Calculated properties

[MACE-MPA-0+D3(BJ) (machine-learned potential)] Ag2LiCl3 (space group Cmcm, No. 63): highest zone-center phonon frequency of the computed cell = 304.8 cm-1, E − E(I4/mmm ordering) = -10.93 meV per atom
[hybrid DFT (HSE06)] Na2CN2 (sodium cyanamide) (space group C2/m, No. 12): volume per atom = 13.1 A^3/atom